Calculated properties

r²SCAN, at 0 K, by one route gives Na2CdZnF6 (P21/c) a P_s of 0.0 μC/cm2.